We ran DFT (r2SCAN) on C_Si in α-Si3N4 [P31c] (at the 6c position, 4 × N at ⟨d⟩ = 1.74 Å) and found that its no. of unpaired electrons for defect charge +1 is 1.

When the reaction Si-C + H2S → Si-SH + H-C of one molecule with one Si-C bond in amorphous SiOCN with 11% H (modelled as Si40O40N18C10H14) (at one 1.86 Å bond picked as typical, with the attacked Si bonded to 2 O, 1 N and 1 C, and the leaving C to 2 H and 2 Si at angles of 109°, 110° and 112° to the bond) is calculated with rev-vdW-DF2 on r²SCAN+rVV10 geometries (remark: not checked against measurements; the glass is a bond-switching model), the energy of the unreacted molecule adjacent to the bond vs. the isolated molecule and guest-free glass is -0.63 eV.

We ran PBEsol on rescaled r²SCAN geometries on the Ta-P complex formed by replacing two Cu atoms with one Ta and one P in Cu [Fm-3m] (supercell, N_sites = 108) (remark: not checked against measurements; only an order of magnitude, with no vibrational entropy) and found that its common logarithm of the equilibrium pair formation constant at 100 °C (pairs over the product of unbound solutes, each normalised per host atom, at infinite dilution) is 5.1 and its common logarithm of the equilibrium pair formation constant at 400 °C (pairs over the product of unbound solutes, each normalised per host atom, at infinite dilution) is 3.3.

We ran HSE06 on r²SCAN+rVV10 geometries on HfO2:Be (Pca2₁, 3.12% cation-site substitution, 1.56% of O sites vacant for charge balance) (film orientation (111), biaxial strain 0%, one Hf31BeO63 SQS, switching path: uniform, via tetragonal) (remark: the tetragonal structure is distorted) and found that its calculated Eg (at the transition state) is 6.0 eV.

We ran ωB97M-V/SMD//B3LYP-D4 on Si(GeH3)3-H + H2O2 + F⁻ in water, oxidation at the Si-H bond (cluster model of SiGe) (3 more explicit waters, c(etchant) = 1 mol/L, etchant preassembled, oxidation in multiple steps) (remark: this method missed its lab check) and found that its gas-phase ΔEel part of the activation Gibbs energy at 25 °C is 18.1 kJ/mol, its solvation part of ΔG_act (continuum model, T = 25 °C) is 68.3 kJ/mol, its contribution of the zero-point energy change to the free energy of activation at 25 °C is -5.6 kJ/mol, its thermal enthalpy correction to ΔG‡ (excluding ZPE) at 25 °C is 3.4 kJ/mol and its −TΔS contribution to ΔG‡ at 25 °C is 48.5 kJ/mol.

When TiF4 on the Al-terminated (110) surface of Al3Ti precovered with 17.1 H/nm² (cell cross-section 1.4 nm^2) is calculated with r²SCAN+rVV10//rev-vdW-DF2 (remark: the same calculation in rev-vdW-DF2 missed its lab check on clean surfaces; the search may have missed a lower arrangement of the layer), the adsorption energy E_ads (negative = bound) is -1.19 eV.

We ran r²SCAN+rVV10 on H2O2 on an otherwise clean Ni(111) surface (molecularly adsorbed at 1.20 per nm²) (remark: this method missed its lab check; at best metastable, as a reacted form is lower in r2SCAN+rVV10) and found that its adsorption energy (negative if bound) is -0.72 eV.

We ran DFT (r2SCAN) on an O atom (bonded to 3 Al at 1.73 to 1.82 Å; 2.6 Å from the defect's centre; 3.7 Å into the amorphous Al2O3 from the electrode's outer plane) at N on O's site (2.1 Å into the amorphous Al2O3 from the electrode's outer plane) in a stack of amorphous Al2O3 between TiN(001) electrodes (remark: one small model of the interface; the stack has a lower, rebuilt form) and found that its Bader atomic charge QB(O) in the electronic ground state is -1.73 e and its occupancy gain of the atom carrying the core hole (states within about ±1 eV of EF) is 0.00.

We ran DFT (r2SCAN) on an O atom (bonded to 4 In; 3.15 Å from the defect) at an O vacancy (charge +2; the missing O was bonded to 4 In; nearest metals In at 2.1 Å, In at 2.3 Å, In at 2.6 Å, In at 2.7 Å and In at 3.3 Å) in amorphous In2O3 (remark: such values missed their lab check; a learned potential made the glass) and found that its ¹⁷O C_Q is 2.15 MHz and its quadrupolar asymmetry parameter ηQ is 0.48.

We ran PBE0-D3(BJ)/SMD//B3LYP-D4 on the aqueous cleavage of the Si-Ge bond of SiH2(GeH3)-GeH3 (a cluster model of SiGe) by F⁻ with NH4⁺ (3 further explicit waters, etchant at 1 mol/L, its parts already together, an alternative to the lowest path found, associative path) (remark: this method missed its lab check; rough, as a constrained structure stands in for a saddle; ωB97M-V's barriers for Ge and SiGe are far above those from measured etch rates) and found that its largest free energy barrier at 25 °C measured from the reactants or any preceding minimum is 105.0 kJ/mol.

When Tc on the Zn site in wurtzite ZnO [P6<sub>3</sub>mc, hexagonal] (charge +2, spin 1/2, about Cs symmetry, nucleus: Zn with 4 O at 1.97 to 2.02 Å, 3.42 Å from the atom with the most spin) is calculated with hybrid DFT (HSE06) (remark: the ground state is unsure; the isotropic part lacks core polarization), the smallest-magnitude principal value of the ⁶⁷Zn hyperfine tensor is 6.64 MHz, the principal component of A(⁶⁷Zn) with the second-largest absolute value is 6.74 MHz and the ⁶⁷Zn A-tensor principal value (largest by magnitude) is 8.13 MHz.

We ran DFT (r2SCAN) on an O atom (bonded to 2 Ga and 1 Zn; 3.01 Å from the defect) at an O vacancy holding one H (charge +1; as H on metal; the missing O was bonded to 1 In and 2 Zn; nearest metals Zn at 1.9 Å, Zn at 1.9 Å, In at 2.8 Å, Ga at 3.2 Å and Ga at 3.4 Å) in amorphous In-Ga-Zn oxide (In:Ga:Zn = 1:1:2) (remark: not checked against measurements; a learned potential made the glass; without the cell's charged background, about 0.2 eV higher per unit of positive charge; with the core hole its sign may differ) and found that its O 1s BE shift (initial state only) vs. mean O BE of the defect-free film is 0.49 eV and its defect-induced initial-state shift in the O 1s binding energy of the same atom is 0.07 eV.

When a surface W atom (bonded to 10 W, and to 2 C of the adsorbate; 0.1 Å below the adsorbate-free surface's top heavy atom) beside intact adsorbed hexafluorobutadiene on bare W(110) (coverage 0.88 per nm²) is calculated with r²SCAN ΔSCF on r²SCAN+rVV10 geometries (remark: its lab check passed, but had no case like this; at best metastable, as a reacted form is lower), the binding energy of the W 4f7/2 photoemission line (zero at the Fermi level, calibrated using one measured line) is 30.74 eV, the binding energy offset of the tungsten 4f7/2 photoemission peak from the substrate's own peak is -0.65 eV, the W 4f7/2 CLS in the initial-state approximation, relative to the substrate peak is -0.59 eV and the final-state contribution to the W 4f7/2 core-level shift relative to the substrate peak is -0.06 eV.

We ran r²SCAN+rVV10 on Ta(NtBu)(NEt2)3 adsorbed on Si(100)-(2×1), with one NH2 and one H on each dimer, and every NH2 on the same side of the row (molecularly adsorbed at 0.42 per nm²) and found that its min. nonbonded d(Ta···H), Ta in adsorbate, H in surface is 3.38 Å and its largest change in Ta-N bond length on adsorption is 0.014 Å.

We ran optB88-vdW//rev-vdW-DF2 on cyclo-CH(SiCl3)CHCHCHCH/Ti5Si3(0001) (Si/Ti termination) (remark: the same calculation in rev-vdW-DF2 missed its lab check; the program warned about an electronic state) and found that its adsorption energy E_ads (negative = bound) is -2.18 eV and its energy of formation from HCl(g), SiH4(g), CH4(g) and H2(g) is 1.14 eV.

When the V_Lu–N_i center in Lu1 Si1 [Cmcm] (in a hole beside the vacant site) is calculated with r²SCAN + defect scattering theory (remark: not checked against measurements; probably only metastable against splitting into two defects), the isotropic average of the dilute-limit defect resistivity per at.% is 66.2 μΩ cm per at.%, the residual resistivity increase per at.% of defects along [100], dilute limit is 108 μΩ cm per at.%, the b-axis residual resistivity per atomic percent in the dilute limit is 73.7 μΩ cm per at.% and the residual resistivity increase per at.% of defects along [001], dilute limit is 17.2 μΩ cm per at.%.